Within r2SCAN meta-GGA, K2Y2B2P4O16(OH)2 [P-1] is found to have a bulk modulus of 45 GPa.
Ti5MnSb2 [I4/mcm] was studied in r2SCAN meta-GGA, where its bulk modulus equals 113 GPa.
Within r2SCAN meta-GGA, zircon-type ZrSiO4 is found to have a bulk modulus of 226 GPa. As measured, it has a bulk modulus of 234 GPa (zircon, single crystal, 298 K, assumed K' of 4; data considered anomalous, high-pressure X-ray diffraction).
Within r2SCAN meta-GGA, ScZr8Nb7C16 [P-1] is found to have a bulk modulus of 263 GPa.
Within r2SCAN+rVV10, Co2CuSnGe [P-6m2, hexagonal] is found to have a bulk modulus of 143 GPa.
Zr4BN3 [R-3m, rhombohedral] was studied in r2SCAN meta-GGA, where its bulk modulus equals 231 GPa.
calcite-type VBO3 [R-3c] was studied in r2SCAN+U, where its bulk modulus equals 204 GPa.
MoAl [P4/nmm, tetragonal] was studied in r2SCAN meta-GGA, where its bulk modulus equals 178 GPa.
Sc6Al2N [Fm-3m, cubic] was studied in r2SCAN meta-GGA, where its bulk modulus equals 83 GPa.
Within r2SCAN meta-GGA, cubic MgO2 is found to have a bulk modulus of 143 GPa.
Within r2SCAN meta-GGA, Hf2TaC2 [C2/c] is found to have a bulk modulus of 205 GPa.
Ta3Ge [P42/n] was studied in r2SCAN meta-GGA, where its bulk modulus equals 213 GPa.